First-principles data

the gas-phase ligand exchange W(CH3)6 + Si2H6 → WH(CH3)5 + CH3SiH2SiH3 | ωB97X-D3(BJ) | length of the newly formed W–H bond in the first product 1.68 Å | W-H Mayer BO (bond formed, product 1) 0.91 | Hirshfeld partial charge on the W atom of the first product 0.58 e | d(Si–C) of the new bond in the second product 1.88 Å | MBO of the newly formed Si–C bond in product 2 1.11 | Hirshfeld charge of the reaction-site Si atom in the second product 0.23 e
bimolecular gas-phase exchange WF$_{6}$ + GeH$_{4}$ → WHF$_{5}$ + GeH$_{3}$F | ωB97X-D3(BJ) | length of the newly formed W–H bond in the first product 1.71 Å | W-H Mayer BO (bond formed, product 1) 0.95 | Hirshfeld partial charge on the W atom of the first product 0.91 e | d(Ge–F) of the new bond in the second product 1.75 Å | MBO of the newly formed Ge–F bond in product 2 0.92 | Hirshfeld charge at the Ge center of the second product 0.41 e